r2SCAN+D3(BJ)-ATM run on ordered In0.75Ga0.125Al0.125N (Cm), neutral In vacancy defect (site 4 of 6), 32-atom supercell finished: total magnetic moment per cell = 3 μB, largest local spin magnetic moment μ_spin = 0.715 μB
DFT-PBEsol run on MnCu2In (Fm-3m), Mn-site Re, 1 out of 8 (remark: doubtful) finished: total magnetic moment per cell = 27.22 μB
DFT-r2SCAN run on In5AlAs6 (P31m), neutral As vacancy defect (site 3 of 3), 36-atom supercell (remark: doubtful) finished: total magnetic moment per cell = 0.250 μB, largest local spin magnetic moment μ_spin = 0.020 μB
DFT-PBEsol run on Ca2SnO4 (Pbam), Zn substituting for Sn, 1 in 4 (remark: doubtful: the moment doesn't fit the electron count, so bands are partly filled on this k-mesh) finished: total magnetic moment per cell = 1.637 μB, largest local spin magnetic moment μ_spin = 0.232 μB
DFT-PBEsol run on BaGa2Se4 (Cccm), Se-site P (site 1 of 2), 1 out of 16 (remark: doubtful: the moment doesn't fit the electron count, so bands are partly filled on this k-mesh) finished: total magnetic moment per cell = 0.857 μB, largest local spin magnetic moment μ_spin = 0.322 μB
DFT-PBEsol run on LiSc2RuO6 (P21/c), neutral O vacancy (site 2 of 3), 40-atom cell (remark: not the ground state) finished: total magnetic moment per cell = 10 μB, largest local spin magnetic moment μ_spin = 1.428 μB
HSE12 run on epsilon-titanium monoxide, Ti-site Gd (6-fold site), 1 out of 18 finished: total magnetic moment per cell = 6.715 μB, largest local spin magnetic moment μ_spin = 6.940 μB
AM05 run on scheelite-type barium molybdate, Mo-site P, 1 out of 4 finished: total magnetic moment per cell = 1 μB, largest local spin magnetic moment μ_spin = 0.226 μB
SCAN run on orthorhombic CaTiO3 (Pnma), Ta substituting for Ti, 25% Ta (remark: doubtful) finished: total magnetic moment per cell = 0.243 μB, largest local spin magnetic moment μ_spin = 0.074 μB
DFT-PBEsol run on RuNi6Cu (P4/mmm), neutral antisite Cu on the Ru sublattice, 32-atom supercell (remark: doubtful) finished: total magnetic moment per cell = 7.633 μB
DFT-PBEsol run on Ni5SiSe2, neutral antisite Ni on the Se sublattice in a sheet, 32-atom supercell (remark: doubtful: the moment doesn't fit the electron count, so bands are partly filled on this k-mesh) finished: total magnetic moment per cell = 0.961 μB, largest local spin magnetic moment μ_spin = 0.668 μB
PBEsol+U run on RbAmCO5 (P6_3/mmc), Am-site Hf, 1 out of 6 finished: total magnetic moment per cell = 20.12 μB, largest local spin magnetic moment μ_spin = 3.367 μB
DFT-r2SCAN run on In6AlP6Sb (R3m), neutral Al-on-P antisite (site 5 of 6), 42-atom cell (remark: doubtful: the moment doesn't fit the electron count, so bands are partly filled on this k-mesh) finished: total magnetic moment per cell = 1.111 μB, largest local spin magnetic moment μ_spin = 0.177 μB
DFT-r2SCAN run on CaMn2As2 (P-3m1), As-site Te, 1 out of 12 (remark: doubtful: the smearing may have much effect on the result) finished: total magnetic moment per cell = 0.120 μB
DFT-r2SCAN run on KV5S8 (C2/m), neutral S vacancy (site 1 of 4), 28-atom cell finished: total magnetic moment per cell = 22 μB, largest local spin magnetic moment μ_spin = 2.271 μB
DFT (LDA) run on wurtzite BP (P63mc), Ni substituting for B, 1 in 36 (remark: doubtful) finished: total magnetic moment per cell = 0.951 μB, largest local spin magnetic moment μ_spin = 0.358 μB
mBEEF run on In6GaNAs6 (Cm), neutral In vacancy (site 5 of 6), 42-atom cell (remark: doubtful) finished: total magnetic moment per cell = 0.352 μB, largest local spin magnetic moment μ_spin = 0.081 μB
B3PW91 run on CsGeBrI2 (P1), neutral antisite I on the Ge sublattice, 30-atom supercell (remark: doubtful) finished: total magnetic moment per cell = 1 μB
r2SCAN+D3(BJ)-ATM run on β-copper tetraborate, B-site Al (site 2 of 2), 1 out of 16 finished: total magnetic moment per cell = 4 μB, largest local spin magnetic moment μ_spin = 0.735 μB
DFT-r2SCAN run on Sc3VO6 (R-3), vanadium-site Hf (site 2 of 2), 1 out of 4 finished: total magnetic moment per cell = 7 μB, largest local spin magnetic moment μ_spin = 1.994 μB
AM05 run on SnZnS2, Zn-site In in a sheet, 1 out of 8 finished: total magnetic moment per cell = 1 μB, largest local spin magnetic moment μ_spin = 0.244 μB
mTASK run on U3Pd3Sb4 (I-43d), Sb-site Si, 1 out of 16 finished: total magnetic moment per cell = 25 μB, largest local spin magnetic moment μ_spin = 2.260 μB
DFT-r2SCAN run on TiSn2O6 (P4_2/mnm), O-site F (site 2 of 2), 1 out of 24 finished: total magnetic moment per cell = 1 μB, largest local spin magnetic moment μ_spin = 0.230 μB
DFT-r2SCAN run on Sr3ZnPtO6 (R-3c), Zn-site B, 1 out of 4 finished: total magnetic moment per cell = 1 μB, largest local spin magnetic moment μ_spin = 0.256 μB